First-principles data

the gas-phase dissociative ionization e⁻ + SiH3(CH2SiMe3) → SiH2(CH2SiMe3) + H⁺ + 2 e⁻ was studied in CCSD(T)//ωB97X-D3(BJ) (remark: not checked against measurements), where its thermochemical threshold energy at 0 K equals 17.50 eV.

An O atom (bonded to 3 In and 1 Ga; 2.75 Å from the defect) at an O vacancy (charge 0; the missing O was bonded to 2 In and 2 Zn; nearest metals Zn at 1.7 Å, In at 1.9 Å, In at 2.1 Å, Zn at 2.6 Å and Zn at 3.2 Å) in amorphous phase of InGaZnO4 (270 K/ps quench) was studied in LAK on r²SCAN geometries (remark: such values missed their lab check; a learned potential made the glass), where its quadrupole coupling C_Q of ¹⁷O equals -2.85 MHz.

An inhibitor layer of trichloro(propyl)silane (bound by Si(nPr)Cl3 + H* → SiC3H7Cl2* + HCl) on a-HfO2 with a surface OH coverage of 6.7 per nm² (lateral cell area: 1.19 nm²) was studied in HSE06-D3(BJ)//r²SCAN+rVV10 (remark: r2SCAN+rVV10 missed its lab check on layers' densities and losses; one patch of a glass that a learned potential made), where its saturation coverage (until sites run out or further molecules gain over 0.8 eV less than the first) equals 2.5 molecules per nm².

Cu2 Si2 Sr1 in I4/mmm, no. 139 (monocrystalline, zero surface specularity, mean over crystallographic orientations) was studied in PBEsol + a Boltzmann size-effect model (remark: not checked against measurements; its bulk resistivity comes from a calculation that missed its lab check), where its square-wire resistivity at 295 K (5 nm wide) equals 34.0 μΩ cm, its square-wire resistivity at 295 K (10 nm wide) equals 21.8 μΩ cm, its square-wire resistivity at 295 K (20 nm wide) equals 15.6 μΩ cm and its square-wire resistivity at 295 K (50 nm wide) equals 11.9 μΩ cm.

Within HSE06, Al on Si's site next to C on Si's site in alpha-quartz SiO2 in P3221 (charge +1, spin 1, about C1 symmetry, nucleus: Si with 4 O at 1.60 to 1.66 Å, 1.66 Å from the atom with the most spin) (remark: the isotropic part lacks core polarization) is found to have an isotropic ²⁹Si hyperfine coupling a of 18.7 MHz and an axial ²⁹Si hyperfine coupling b (A∥ = a + 2b) of -0.40 MHz.

Within r²SCAN ΔSCF on r²SCAN+rVV10 geometries, an F atom (in F5W; bonded to W) of the adsorbed product of the step O-H* + WF6 → O-WF5* + HF on surface-hydroxylated (0001) α-Al2O3 (areal density of bridging OH = 15.3 nm⁻²) (surface coverage 0.73 nm⁻²) (remark: its lab check passed, but had no case like this; the product may have lower forms; less sure, as electrons probably drifted into a level that the hole pulls down) is found to have a core-level F 1s binding energy (from the vacuum level of the adsorbate-free surface, calibrated to one measured line) of 688.93 eV.

The band of the Hf-Cl stretch of Cl bonded to Hf (mixed with the motion of the slab's own bonds; 2 modes per cell) at the reacting site after the step Si-H* + HfCl4 → Si-HfCl3* + HCl on 4H-SiC(0001), with one H on each top Si atom (1.0 nm² cell) was studied in r²SCAN+rVV10 (remark: the product may have lower forms), where its mean length of the stretching bonds equals 2.316 Å and its Cartesian force constant between the bond's two atoms (along the bond) equals 14.8 eV/Å².

the cyclo-CH2CH2CH2CH2CH2CH2CHCH adsorption structure on Ir(211) was studied in r²SCAN+rVV10//rev-vdW-DF2 (remark: the same calculation in rev-vdW-DF2 missed its lab check), where its adsorption energy (negative if bound) equals -2.81 eV and its formation energy (against CH4(g) and H2(g)) equals 4.92 eV.

Within ωB97M-V/SMD//B3LYP-D4, the intermediate in the aqueous cleavage of the Ge-Ge bond of GeF3-GeH3 (a cluster model of germanium) by OH⁻ (3 further explicit waters, etchant at 1 mol/L, associative path; at this point: adduct) is found to have a Ge-Ge Wiberg bond order (bond to the leaving group) of 0.91, an intrinsic atomic orbital charge on the central Ge of 1.44 e, an intrinsic atomic orbital charge on the leaving Ge of 0.27 e and a Ge-O Wiberg bond order (new bond) of 0.72.

CH2C(CH)NC(CH3)NC(CH2)CH2* → CH2C(CH2)NC(CH3)NCCH2* + CH* on Ni-terminated δ-Ni2Si(100) (b < a < c) was studied in harmonic transition-state theory on rev-vdW-DF2 (remark: this method missed its lab check on barriers), where its log10 of the forward rate constant in s⁻¹ (200 °C) equals -1.3, its log10 of the forward rate constant in s⁻¹ (300 °C) equals 1.3, its log10 of the forward rate constant in s⁻¹ (400 °C) equals 3.1 and its log10 of the backward rate constant in s⁻¹ (300 °C, per site at unit coverages) equals 7.6.

Within r²SCAN+rVV10, a surface Ni atom (bonded to 6 Al and 4 Ni, and to Si of the adsorbate; 0.1 Å below the adsorbate-free surface's top heavy atom; one of 2 alike) beside intact adsorbed SiCl2 on clean (110) surface of NiAl (surface coverage 1.08 nm⁻²) is found to have a shortest bond length Ni-Al of 2.44 Å, a longest bond length Ni-Al of 2.53 Å, a shortest bond length Ni-Ni of 2.69 Å, a longest bond length Ni-Ni of 2.95 Å and a bond length Ni-Si (to the adsorbate) of 2.24 Å.

Within PBEsol on rescaled r²SCAN geometries, a free-standing [110] NW (diameter 0.82 nm) of Si2 W1 in I4/mmm, no. 139 (modeled as a periodic W6Si12 cell of 18 atoms) (remark: this method missed its lab check on elements' work functions; partly reconstructed from the ideal cut) is found to have a work function of 4.67 eV.

TiCl4 adsorbed on bare rutile TiO2(110) (coverage 0.87 per nm², reacted: split into TiCl2 (on O) and 2 × Cl (on Ti), 2 Ti-Cl bonds opened) was studied in r²SCAN+rVV10 (remark: not checked against measurements; depends on the slab's thickness; other products may be lower), where its reactive adsorption energy from the gas (negative if exothermic) equals -2.05 eV.

An oxygen interstitial defect in Rh in Fm-3m, no. 225 (preferred site, O with 4 Rh nearest neighbors, H2O as O source and H2 as by-product) was studied in PBEsol on rescaled r²SCAN geometries (remark: the same calculation in r2SCAN missed its lab check on heats of solution), where its solution energy (without zero-point energy) equals 3.95 eV and its solution energy (with zero-point energy from r2SCAN) equals 3.76 eV.

Within PBEsol, the band of the wag of NH2 bonded to Al and Hf (mixed with the twist of NH2 bonded to Al and Hf; one mode per cell) at the reacting site after the step N-H* + HfCl4 → N-HfCl3* + HCl on AlN(10-10) with all Al on-top sites singly occupied by NH2 and all N on-top sites by H (lateral cell size 0.9 nm²) (remark: not checked against measurements; the product may have lower forms; rough, from few k-points) is found to have an infrared intensity (per cell, summed over both in-plane directions) of 150 km/mol.

Within rev-vdW-DF2//r²SCAN+rVV10, MoO2Br2 adsorbed on a full inhibitor layer of bis(dimethylamino)dimethylsilane (bound by SiMe2(NMe2)2 → SiC6H17N2* + ½ H2; 2.0 per nm²) on bare Mo(110) (1.54 nm² cell) (remark: not checked against measurements; it binds more strongly between the inhibitors; the adsorbed precursor is ionized, so this holds only at about one per cell) is found to have a molecular adsorption energy (negative if bound) of -1.24 eV.